{"formula": "Al5GaN6", "sg": "R3", "xc": "PBEsol", "calculated smallest direct gap [eV]": 3.590}
{"formula": "PbSe2Sn", "sg": "R-3m", "case": "uniaxial strain ε = +1.2% along [11-20]", "xc": "HSE03+SOC", "remark": "doubtful: the gap is so narrow that the bands may be crossed or inverted", "calculated smallest direct gap [eV]": 0.143}